{"compound": "IrMn2Ru", "space_group": "No. 123", "method": "r²SCAN", "largest spin moment within a sphere [μB]": 3.38, "mean spin splitting in the top 1 eV of filled states [eV]": 0.145, "mean spin splitting in the bottom 1 eV of empty states [eV]": 0.11, "best other order less best altermagnet [meV per magnetic atom]": 13}
{"compound": "β-Cl3Ti", "space_group": "No. 193", "method": "r2SCAN+U+rVV10", "largest spin moment within a sphere [μB]": 0.73, "mean spin splitting in the top 1 eV of filled states [eV]": 0.006, "mean spin splitting in the bottom 1 eV of empty states [eV]": 0.006, "best other order less best altermagnet [meV per magnetic atom]": -0.1}
{"compound": "CrPSeS3", "space_group": "C2/m", "method": "r2SCAN+rVV10", "largest spin moment within a sphere [μB]": 2.77}
{"compound": "RbPaBr5", "space_group": "C2/c", "method": "r2SCAN+rVV10", "largest spin moment within a sphere [μB]": 0.96, "mean spin splitting in the top 1 eV of filled states [eV]": 0.002, "mean spin splitting in the bottom 1 eV of empty states [eV]": 0.006, "best other order less best altermagnet [meV per magnetic atom]": 0.0}